First-principles data

[r²SCAN] CoPtSi [P4/nmm], -2.25% uniaxial strain along [001]: mean transverse strain = 0.913 %